Calculated properties

compound	symmetry	case	experiment	functional	result
tetragonal AlBaSi3	I4mm	-	-	DFT-r2SCAN	calculated density 3.85 g/cc; formation energy with respect to competing phases 150 meV/atom; cohesive energy per atom 4.10 eV atom⁻¹; Fermi-level density of states 0.29 per eV per atom
rhombohedral uranium difluoride dioxide	R-3m	-	density = 6.37 g/cm³ (calculated from X-ray cell, X-ray diffraction)	r2SCAN+rVV10	calculated density 6.67 g/cc; formation energy with respect to competing phases -97 meV/atom; cohesive energy per atom 6.16 eV atom⁻¹
CaMg5Pd2	Amm2	-	-	DFT-PBEsol	calculated density 3.68 g/cc; Fermi-level density of states 0.50 per eV per atom
K2HfS2F2	C2/c	-	-	r2SCAN+rVV10	calculated density 3.86 g/cc; formation energy with respect to competing phases 63 meV/atom; cohesive energy per atom 4.94 eV atom⁻¹
tetragonal OsMgSi	P4/nmm	-	-	DFT-PBE	calculated density 7.88 g/cc; formation energy with respect to competing phases -16 meV/atom; cohesive energy per atom 5.10 eV atom⁻¹; Fermi-level density of states 0.33 per eV per atom
tetragonal MgLi2GeS4	P-42m	-	-	DFT-r2SCAN	calculated density 1.85 g/cc; formation energy with respect to competing phases 71 meV/atom; cohesive energy per atom 3.70 eV atom⁻¹
cubic HgY2S4	Fd-3m	-	-	DFT-r2SCAN	calculated density 4.70 g/cc; formation energy with respect to competing phases 16 meV/atom; cohesive energy per atom 4.70 eV atom⁻¹
monoclinic HgTl2S2	P21/c	NSP calculation	-	r2SCAN+rVV10	calculated density 8.09 g/cc; cohesive energy per atom 2.64 eV atom⁻¹
hexagonal GaMgLi	P63/mmc	-	-	DFT-r2SCAN	calculated density 3.19 g/cc; formation energy with respect to competing phases 55 meV/atom; cohesive energy per atom 2.25 eV atom⁻¹; Fermi-level density of states 0.32 per eV per atom
cubic sodium lanthanum disulfide	Fd-3m	-	-	DFT-r2SCAN	calculated density 3.63 g/cc; formation energy with respect to competing phases -55 meV/atom; cohesive energy per atom 4.86 eV atom⁻¹
orthorhombic CoSbTe	Pmn21	-	CoSbTe (marcasite type, Pnnm): density = 8.11 g/cm³ (298 K, X-ray density)	DFT-r2SCAN	calculated density 8.16 g/cc; formation energy with respect to competing phases -21 meV/atom; cohesive energy per atom 3.36 eV atom⁻¹; Fermi-level density of states 0.22 per eV per atom
Cs5TaCu2P4	P21/c	-	-	DFT-r2SCAN	calculated density 4.47 g/cc; cohesive energy per atom 3.23 eV atom⁻¹
triclinic Tc4O11F6	P-1	-	-	DFT-r2SCAN	calculated density 3.94 g/cc; formation energy with respect to competing phases 21 meV/atom; cohesive energy per atom 4.59 eV atom⁻¹
orthorhombic Au5Mg4LiGe5	Imm2	-	-	DFT-r2SCAN	calculated density 8.25 g/cc; formation energy with respect to competing phases 59 meV/atom; cohesive energy per atom 3.34 eV atom⁻¹; Fermi-level density of states 0.35 per eV per atom
rhombohedral potassium hexachlorotantalate(V)	R-3	-	-	r2SCAN+rVV10	calculated density 3.16 g/cc; cohesive energy per atom 3.98 eV atom⁻¹
tetragonal FeNi2LiO4	P4/mmm	-	-	r2SCAN+U	calculated density 5.73 g/cc; formation energy with respect to competing phases 60 meV/atom